First-principles data

reaction Co(tmeda)(C2H5)Cl* → Co(tmeda)Cl* + C2H5* on Al/Co-terminated CoAl(110), tmeda: tetramethylethylenediamine / rev-vdW-DF2 (remark: this method missed its lab check; the program warned about an electronic state; a lower path, on which other bonds change too, may exist; no saddle, as the path falls straight to the products) / maximum energy along the proposed reaction path, relative to the adsorbed reactant: 0.38 eV
Al(CH3)2(ads) → Al(CH3)(ads) + CH3(ads) on Rh(111) / RPBE//rev-vdW-DF2 (remark: no saddle was found on the path) / maximum energy along the proposed reaction path, relative to the adsorbed reactant: 0.02 eV
the reaction MoO2Cl2* → MoO2Cl* + Cl* on Si-terminated tetragonal MoSi2(112) precovered with 8.1 Cl per nm², 1.24 nm² cell / RPBE//rev-vdW-DF2 (remark: the surface itself rearranges; the layer rearranges into a higher form than its reference, and a lower one may exist; it may split as it lands; the layer has a lower arrangement that the search missed; may include a further rebuilding of the surface; no saddle was found on the path; the reactant is unbound in this method, so this means little) / maximum energy along the proposed reaction path, relative to the adsorbed reactant: 0.54 eV
Mo(CO)2(NO)(ads) → Mo(CO)2(ads) + NO(ads) on Mo(110) / rev-vdW-DF2 (remark: this method missed its lab check; the barrier may be far too high, as the path may not begin at the reactant's lowest pose; no saddle, as the path falls straight to the products) / maximum energy along the proposed reaction path, relative to the adsorbed reactant: 0.47 eV